Simulation summary

A vacancy of Al in alpha-Al2O3 in R-3c (charge 0, spin 3/2, about C3 symmetry, nucleus: Al with 6 O at 1.82 to 1.98 Å, 1.93 Å from the atom with the most spin, mean of 3 alike) was studied in r2SCAN on HSE06 geometries (remark: the ground state is unsure; the isotropic part lacks core polarization), where its isotropic ²⁷Al hyperfine coupling a equals -7.17 MHz and its axial ²⁷Al hyperfine coupling b (A∥ = a + 2b) equals 0.41 MHz.

Within r2SCAN on HSE06 geometries, the complex formed by a substitutional carbon impurity at the nitrogen site and a nitrogen vacancy in AlN (charge +3, spin 1/2, about Cs symmetry, nucleus: Al with 2 N at 1.80 Å and 1 C at 1.89 Å, 1.89 Å from the atom with the most spin) (remark: the isotropic part lacks core polarization) is found to have an isotropic ²⁷Al hyperfine coupling a of -44.1 MHz and an axial ²⁷Al hyperfine coupling b (A∥ = a + 2b) of -1.18 MHz.